First-principles data

vdW-DF-C09 gives the point defect P_Li^0 in beta-FeLiPO4 (28-atom supercell) a net spin magnetisation per cell of 16 Bohr magnetons and a largest local magnetic moment (spin contribution) of 3.604 Bohr magnetons.
mBEEF predicts that the point defect B_Ni in NiBa3O4 (R-3c, No. 167) (1-in-4 replacement) has a net spin magnetisation per cell of 5 Bohr magnetons and a largest local magnetic moment (spin contribution) of 1.348 Bohr magnetons.
DFT (r2SCAN) predicts that a neutral C vacancy in a sheet of CBiO3 (40-atom cell) has a net spin magnetisation per cell of 4 Bohr magnetons and a largest local magnetic moment (spin contribution) of 0.778 Bohr magnetons.
DFT (r2SCAN) gives Nb substituting for Ti in V2Ti2O7 (C2/m) (1 in 6) a net spin magnetisation per cell of 13 Bohr magnetons and a largest local magnetic moment (spin contribution) of 1.884 Bohr magnetons.
mBEEF predicts that In substituting for Sn in U2Ir2Sn (P4/mbm) (25% In) (remark: doubtful) has a net spin magnetisation per cell of 11.38 Bohr magnetons.
DFT (r2SCAN) gives the point defect Ga_Mg in bridgmanite (MgSiO3) (1-in-8 replacement) a net spin magnetisation per cell of 1 Bohr magnetons and a largest local magnetic moment (spin contribution) of 0.297 Bohr magnetons.
hybrid DFT (HSE06) gives a neutral O vacancy (4-fold site) in FeBiO4 (Cmmm) (24-atom cell) (remark: doubtful: a label or description may not fit the structure that was computed) a net spin magnetisation per cell of 20 Bohr magnetons.
DFT (r2SCAN) predicts that the point defect Si_Ni in spinel Ni2GeO4 (1-in-8 replacement) has a net spin magnetisation per cell of 14 Bohr magnetons and a largest local magnetic moment (spin contribution) of 1.665 Bohr magnetons.
DFT (r2SCAN) predicts that the point defect Vac_In^0 (site 2 of 6) in ordered InP0.875As0.125 (Amm2, No. 38) (32-atom supercell) (remark: doubtful: the moment doesn't fit the electron count, so bands are partly filled on this k-mesh) has a net spin magnetisation per cell of 0.716 Bohr magnetons and a largest local magnetic moment (spin contribution) of 0.104 Bohr magnetons.
hybrid DFT (HSE06) gives the point defect Li_Hg in HgCd2Mg3S6 (P3m1, No. 156) (1-in-4 replacement) (remark: doubtful) a net spin magnetisation per cell of 0.000 Bohr magnetons and a largest local magnetic moment (spin contribution) of 0.000 Bohr magnetons.
DFT (r2SCAN) gives Ge substituting for B in LiCa4B3N6 (Im-3m) (1 in 6) a net spin magnetisation per cell of 1 Bohr magnetons and a largest local magnetic moment (spin contribution) of 0.209 Bohr magnetons.
r2SCAN+rVV10 predicts that Ta substituting for Po in PoSbBr (P3m1) (1 in 9) has a net spin magnetisation per cell of 0.966 Bohr magnetons and a largest local magnetic moment (spin contribution) of 0.500 Bohr magnetons.
vdW-DF2 predicts that the point defect Vac_O^0 in Ru2CaO6 (P-31m, No. 162) (27-atom supercell) (remark: doubtful) has a net spin magnetisation per cell of 0.128 Bohr magnetons and a largest local magnetic moment (spin contribution) of 1.207 Bohr magnetons.
GAM predicts that the point defect Vac_Mg^0 in SnIn2MgO6 (R3, No. 146) (40-atom supercell) has a net spin magnetisation per cell of 2 Bohr magnetons and a largest local magnetic moment (spin contribution) of 0.319 Bohr magnetons.
DFT (r2SCAN) gives the point defect Va_V^0 in V2Al2O7 (C2/c, No. 15) (44-atom supercell) a net spin magnetisation per cell of 3 Bohr magnetons and a largest local magnetic moment (spin contribution) of 0.897 Bohr magnetons.
DFT (PBEsol) predicts that the point defect Cl_S in LaSO (Cmce, No. 64) (Cl doping level: 12.5%) (remark: doubtful) has a net spin magnetisation per cell of 0.111 Bohr magnetons and a largest local magnetic moment (spin contribution) of 0.043 Bohr magnetons.